DFT results

compound, case, method, harmonic average of the effective mass of holes over crystal directions [m_0]
germanium selenide (GeSe), two-dimensional (2D) nanosheet, GGA-PBE, 0.197